Hf (Fm-3m) was studied in AM05, where its θ_D^el equals 220.5 K. In experiments on Hf (phase not stated), the Debye temperature is 252 K (low temperature limit).
ordered AlAs0.75Sb0.25 (Pmm2) was studied in PET-OMat-S (machine-learned potential), where its θ_D^el equals 352.0 K.